Computed values

hydroxylated (101) face of α-cristobalite SiO2 with 4.9 OH nm⁻² present as single silanols, band of the antisymmetric C-H stretch of CH3 bonded to N (the lower in wavenumber of 2 such; 3 modes per cell) at the reacting site after the step O-SiMe3* + Sn(NMe2)4 → O-Sn(NMe2)3* + SiMe3(NMe2) (earlier: SiMe3(NMe2) binds at O-H and loses NMe2 as HNMe2), 1.6 nm² cell; r2SCAN+rVV10 (remark: such values missed their lab check in r2SCAN+rVV10; the product may have lower forms); harmonic wavenumber (intensity-weighted mean): 3034 cm-1; anharmonic wavenumber (Morse estimate): 2905 cm-1; harmonic wavenumber with D in place of H: 2246 cm-1
Ir(111) with no preadsorbed species, band of the Ir-C stretch of CH2 bonded to C and Ir (one mode per cell) at the reacting site before the step ZnEt* → Zn* + Et* (earlier: ZnEt2 dissociates at its bond to Et), 1.0 nm² cell; rev-vdW-DF2 (remark: such values missed their lab check in r2SCAN+rVV10); harmonic wavenumber: 465 cm-1